DFT results

## Pt3Au (space group R-3m), neutral Au vacancy, 36-atom cell
HSE06 results
electronic density of states near the Fermi level (within about 0.4 eV): 0.841 states/eV per atom

## TiSi3C4 (space group P3m1)
rSCAN results
remark: doubtful: it includes the strain energy of another functional's geometry
formation energy: -0.28 eV/atom

## SrRu2Ge2 (space group Fddd)
r2SCAN+SOC results
V/N: 20.5 Å^3/atom

## HfZrAsP (11-20) surface (space group P-3m1), 5.5 Å film
rev-vdW-DF2 results
remark: doubtful: it includes the strain energy of another functional's geometry
surface energy per unit area: 1.91 J m⁻²